Calculations on the (101̄0) Mn₂Nb surface (P6₃/mmc) (8.2 Å film) with PBEsol yield a mean nearest-neighbor separation of 2.392 angstrom, an extent of the slab's atomic coordinates along the surface normal of 6.641 angstrom and a minimum nearest-neighbour distance of 2.144 angstrom.
Calculations on the (101) AlRu₂Sc₃ surface (P4/mmm) (9.2 Å film) with r²SCAN yield a mean nearest-neighbor separation of 2.670 angstrom, an extent of the slab's atomic coordinates along the surface normal of 7.884 angstrom and a minimum nearest-neighbour distance of 2.543 angstrom.
Calculations on the (100) surface of Zr2Ta2WC5 (C2/m) (13.8 Å film) with r²SCAN yield a mean nearest-neighbor separation of 2.143 angstrom, an extent of the slab's atomic coordinates along the surface normal of 12.58 angstrom and a minimum nearest-neighbour distance of 1.883 angstrom.
Calculations on a (110) surface slab of GeSi₅W₃ (about 9 Å thick, with Pt for the outermost Ge) with PBEsol yield a mean nearest-neighbor separation of 2.537 angstrom, a thickness excluding van der Waals radii of 7.453 angstrom and a separation between a replacement atom and the closest atom in the rest of the thin film of 2.607 angstrom.